PBEsol run on α-cristobalite SiO2(101) with 4.9 single silanols per nm², band of the bend of OH bonded to B (mixed with the B-O stretch of OH bonded to B; the 2nd highest in wavenumber of 3 such; one mode per cell) at the reacting site before the step B-O-H* + Hf(NMe2)4 → B-O-Hf(NMe2)3* + HNMe2 (earlier: BCl3 binds at O-H and loses Cl as HCl, then H2O replaces the grafted group's Cl with OH, releasing HCl (twice)), 1.6 nm² cell (remark: such values missed their lab check in r2SCAN+rVV10) finished: wave number (harmonic) = 1019 1/cm